DFT results

1. CdHgZn8S2Te8 (space group Cm): PBEsol energy of mixing from HgZn4STe4 and CdZn4STe4 in the R3m structure 0.115 meV/atom